V2HfH4 in I4_1/a by HSE06 => DOS near E_F (about ±0.4 eV) 0.321 states/eV per atom
GaIn2As3 in P2_1 by r2SCAN => cell length a 4.199 Å, unit-cell edge length b 6.914 Å, lattice parameter c 11.15 Å